Calculated properties

| Crystal | Symmetry | System | Method | Remark | Fermi level above the bulk VBM at which the defect in the bulk changes between charge states -1 and -2 [eV] |
|---|---|---|---|---|---|
| SiC | P63mc | Cr on Si's site at the Si core of the basal 90° Shockley partial, 4H polytype, Burgers vector 1/3⟨1-100⟩, line along ⟨11-20⟩, glide plane (0001), core structure: glide set, with the single-period reconstruction, one defect per 12.3 Å of line | HSE06 on r²SCAN geometries | not checked against measurements | 3.04 |